Calculated properties

| Crystal | Space group | System | Functional | Remark | Fermi contact hyperfine constant of ⁷⁵As [MHz] | ⁷⁵As dipolar hyperfine coupling A_dip (A∥ = A_iso + 2A_dip) [MHz] |
|---|---|---|---|---|---|---|
| zinc-blende GaAs | F-43m | N on As's site next to a vacancy of Ga, charge -2, spin 1/2, about C1 symmetry, nucleus: As with 3 Ga at 2.44 to 2.47 Å, with the most spin | PBEsol on HSE06 geometries | the isotropic part lacks core polarization; in a test radical the isotropic part was over 25% off the all-electron value | 299 | 71.3 |